DFT results

Calculations on SrMgGa2Al intermetallic (I-4m2, #119) with r²SCAN yield a calculated band gap of 0.00 eV.
Calculations on Sc2IrCu intermetallic (Fm-3m, #225) with r²SCAN yield a calculated band gap of 0.00 eV.